Computed values

PBEsol run on PdAu₃Zn₄ (P4/mmm) finished: lowest zone-centre optic mode frequency (negative when imaginary) = 47.30 cm⁻¹